crystal, space group, functional, net magnetic moment [μB per atom]
CuCrAsBr, No. 160, DFT (PBE), 0.75